MgAlB4 [P6/mmm], Sn substituting for Mg, 1 in 4 by GGA-PBEsol (remark: doubtful) → substitutional energy 2.72 eV
As3GaIn2 [R3, #146], Si replacing Ga (site 1 of 2), 1 in every 4 substituted by SevenNet-l3i5 (machine-learned potential) → substitutional energy 0.80 eV
Co3Sn7 [Im-3m, #229], Sb replacing Sn (7-fold site), 1 in every 28 substituted by r²SCAN → substitutional energy 0.25 eV
rock-salt ScP [Fm-3m], S substituting for P, 1 in 27 by DFT-LDA (remark: doubtful: it includes the strain energy of another functional's geometry) → substitutional energy -1.76 eV
delta-molybdenum mononitride [P6_3mc, #186], Re replacing Mo (site 1 of 2), 1 in every 16 substituted by PET-OMat-S (machine-learned potential) → substitutional energy 1.55 eV
Br2IZr [Ama2, #40], Cl replacing I, 1 in every 8 substituted by MACE-MPA-0 (machine-learned potential) (remark: doubtful: it includes the strain energy of another functional's geometry) → substitutional energy -0.89 eV
ordered Ba2.5Sr2.5Mg [C2/m, #12], Sc replacing Sr (13-fold site), 1 in every 15 substituted by vdW-DF3-opt1 (remark: doubtful: it includes the strain energy of another functional's geometry) → substitutional energy 1.11 eV
Ge3N4 [I41/amd], Cu substituting for Ge (4-fold site), 1 in 12 by PET-OMat-S (machine-learned potential) → substitutional energy 3.92 eV
cubic BaSnO3 [Pm-3m], Se substituting for Sn, 1 in 8 by GGA-PBEsol → substitutional energy 3.37 eV
UV2 [Fd-3m, #227], Lu replacing U, 1 in every 8 substituted by r²SCAN → substitutional energy 0.61 eV
A15 GeV3, Ca replacing vanadium, 1 in every 24 substituted by PET-MAD-S 1.6 (machine-learned potential) → substitutional energy 3.23 eV
ordered Cs0.5K0.5PbBi [Cm, #8], Sn replacing Bi, 1 in every 12 substituted by PET-OMat-S (machine-learned potential) → substitutional energy 0.29 eV
sodalite-type C4A3, Hg replacing Al, 1 in every 12 substituted by HSE (remark: doubtful: it includes the strain energy of another functional's geometry) → substitutional energy 10.59 eV
In2Pt3 [P6_3/mmc, #194], Pd replacing Pt, 1 in every 24 substituted by PET-OMat-S (machine-learned potential) → substitutional energy -0.06 eV
BPt2 [P6_3/mmc, #194], Co replacing Pt, 1 in every 16 substituted by MACE-MPA-0 (machine-learned potential) → substitutional energy 0.45 eV
barium disulfide [C2/c, #15], Se replacing S, 1 in every 16 substituted by PBEsol+D3 (remark: doubtful: it includes the strain energy of another functional's geometry) → substitutional energy 0.55 eV